DFT results

With MACE-MPA-0 (machine-learned potential), we obtain for YScAlN3 [P3m1] (+1.5% biaxial strain parallel to (0001)) a wavenumber of the lowest-lying optical phonon at the Brillouin zone centre (negative if imaginary) of 127.4 1/cm.
Calculations on Mo4Mn6Fe7C5 [Cm] with PBE yield an atomic volume of 10.4 Å³ per atom.
Calculations on Sc2InAlN4 [P2/m] with PBE yield a wavenumber of the lowest-lying optical phonon at the Brillouin zone centre (negative if imaginary) of 132.2 1/cm.
Calculations on a 2D slab of ordered W0.5Mo0.5S2 with PBE yield an electron affinity of 4.10 eV.
Calculations on high cristobalite (SiO2) (+1% biaxial strain parallel to (110)) with PBEsol+D3(BJ) yield a calculated VBM–CBM gap of 5.35 eV. Experiment gives unstrained SiO2 (phase not stated) a band gap of 9.0 eV (300 K).
With MS2, we obtain for CoNiSi4 [R-3m] (remark: doubtful: it includes the strain energy of another functional's geometry) a formation energy of -0.28 eV atom⁻¹.
Calculations on NbO2 [Pbca] (+2% biaxial strain parallel to (001)) with PBE yield an a of 5.113 angstrom, a unit-cell parameter b of 5.423 angstrom, a cell parameter along the c axis of 9.723 angstrom, a theoretical density of 6.155 g/cc, a mean distance to the closest neighbouring atom of 2.085 angstrom and a shortest O–neighbor distance in the first coordination shell of 2.048 angstrom. Measurements on unstrained NbO2 (I41/a) find a density of 5.9 g/cm³ (single crystal, 293 K).
Calculations on Na2TaNbO6 [Pm] with r²SCAN yield a calculated VBM–CBM gap of 2.64 eV.